Calculated properties

When orthorhombic K2CrAs2 (Ibam, orthorhombic) is calculated with HSE06, the calculated energy gap is 0.00 eV.
We ran HSE06 on scheelite gadolinium vanadate and found that its calculated energy gap is 4.46 eV.
Experimentally, LiNbO3 (trigonal, R3c) has a band gap of 4.2 eV (single crystal). When monoclinic LN (P2_1/c, monoclinic) is calculated with HSE06, the calculated energy gap is 4.89 eV.
We ran HSE06 on triclinic C14H15ClO2S (P-1, triclinic) and found that its calculated energy gap is 4.33 eV.
When rhombohedral TlIn2UI6 (R3, rhombohedral) is calculated with HSE06, the calculated energy gap is 2.68 eV.
When trigonal FrP3O8 (P-3, trigonal) is calculated with HSE06, the calculated energy gap is 6.91 eV.
We ran HSE06 on hexagonal CsCrH3 (P6_3/mmc, hexagonal) and found that its calculated energy gap is 0.00 eV.
We ran HSE06 on β-HfB2O5 and found that its calculated energy gap is 6.27 eV.
We ran HSE06 on monoclinic KPH2S2 (C2/c, monoclinic) and found that its calculated energy gap is 4.57 eV.
We ran HSE06 on tetragonal NaBiCr2O8 (I-4m2, tetragonal) and found that its calculated energy gap is 3.58 eV.
When triclinic Na4CrO4 (P-1, triclinic) is calculated with HSE06, the calculated energy gap is 3.18 eV.
When triclinic C6H7NO2 (P-1, triclinic) is calculated with HSE06, the calculated energy gap is 5.04 eV.
We ran HSE06 on BaAg6F12 (R-3m) and found that its calculated energy gap is 0.51 eV.
We ran HSE06 on orthorhombic gallium monoxide (Imm2, orthorhombic) and found that its calculated energy gap is 2.82 eV.
When tetragonal Na3Ba(O2)4 (I4/mmm, tetragonal) is calculated with r2SCAN, the calculated energy gap is 0.00 eV.
When orthorhombic cobalt(II) chromate (Pnma, orthorhombic) is calculated with HSE06, the calculated energy gap is 2.41 eV.
We ran HSE06 on orthorhombic LiSr2US5 (Cmc2_1, orthorhombic) and found that its calculated energy gap is 2.04 eV.
We ran HSE06 on C17H13AgClN3S (P-1) and found that its calculated energy gap is 3.67 eV.
Experimentally, Li2SrSnS4 (I-42m) has a band gap of 3.1 eV (tetragonal). We ran HSE06 on tetragonal Li2SrSnS4 (I-42m, tetragonal) and found that its calculated energy gap is 3.64 eV.
When triclinic C22H36CdN6O10S4 (P-1, triclinic) is calculated with HSE06, the calculated energy gap is 3.70 eV.
When CrAsO4 (Pnma) is calculated with GW (G₀W₀@r2SCAN), the calculated energy gap is 3.65 eV.
When Mn3Cr2Ti(PO4)6 (P1) is calculated with HSE06, the calculated energy gap is 1.37 eV.
We ran HSE06 on orthorhombic CaCr2O2(PO4)2 (Fddd, orthorhombic) and found that its calculated energy gap is 0.30 eV.
When orthorhombic Sr2BiSnS5 (Cmc2_1, orthorhombic) is calculated with r2SCAN+rVV10, the calculated energy gap is 0.00 eV.
We ran HSE06 on trigonal NaYMgCl6 (P-31c, trigonal) and found that its calculated energy gap is 6.37 eV.
We ran HSE06 on Cd5Ga2Se8 (I-4m2) and found that its calculated energy gap is 1.78 eV.
When tetragonal BeZnSi2As4 (I-4, tetragonal) is calculated with HSE06, the calculated energy gap is 1.76 eV.
When rhombohedral LuHCl (R-3m, rhombohedral) is calculated with HSE06, the calculated energy gap is 0.00 eV.
When monoclinic CuZnP4O12 (C2/c, monoclinic) is calculated with r2SCAN, the calculated energy gap is 1.32 eV.
When gamma-manganese(II) sulfide is calculated with HSE06, the calculated energy gap is 3.93 eV.
We ran HSE06 on SrCa3U2N6 (C2/m) and found that its calculated energy gap is 2.22 eV.
When NaNi3O6 (C2/m) is calculated with HSE06, the calculated energy gap is 2.37 eV.